r2SCAN on HSE06 geometries run on HZO [Pc], H_i defect, polar orthorhombic phase, Hf and Zr in alternate (001) planes, charge 0, spin 1/2, about C1 symmetry, nucleus: Zr with 7 O at 2.05 to 2.25 Å, 3.53 Å from the atom with the most spin (remark: this charge is never the stable one) finished: site spin magnetisation (Voronoi-cell integration) = 0.021 electrons